{"formula": "LaLuSc2O6", "sg": "P-3m1", "xc": "DFT-r2SCAN", "hole conductivity effective mass (directional harmonic mean) [m_e]": 2.014}
{"formula": "C5HfN8", "sg": "I-4", "xc": "DFT-PBE", "hole conductivity effective mass (directional harmonic mean) [m_e]": 2.985}
{"formula": "InGa7P5As3", "sg": "Cm", "xc": "DFT-PBE", "hole conductivity effective mass (directional harmonic mean) [m_e]": 0.131}
{"formula": "SnSe2", "case": "freestanding sheet", "xc": "DFT-PBE", "hole conductivity effective mass (directional harmonic mean) [m_e]": 0.368}
{"formula": "TiSi4C5", "sg": "P3m1", "xc": "GFN1-xTB (tight binding)", "hole conductivity effective mass (directional harmonic mean) [m_e]": 1.238, "Hill shear modulus [GPa]": 98.18, "E_Hill [GPa]": 251.7, "elastic constant C11 [GPa]": 368.3, "elastic constant C12 [GPa]": 128.9}
{"formula": "Y2TaNbO8", "sg": "C2", "xc": "DFT-PBE", "hole conductivity effective mass (directional harmonic mean) [m_e]": 1.819}
{"formula": "paraelectric LiNbO3", "case": "+3% axial strain in the [1-100] direction", "xc": "SCAN", "hole conductivity effective mass (directional harmonic mean) [m_e]": 0.800, "E(ε) − E(0) [meV atom⁻¹]": 6.392, "uniaxial stress (+ tensile, − compressive) [GPa]": 6.849}
{"formula": "In2Al3BN6", "sg": "P3m1", "xc": "revPBE", "remark": "doubtful: the gap is so narrow that the bands may be inverted", "hole conductivity effective mass (directional harmonic mean) [m_e]": 0.522}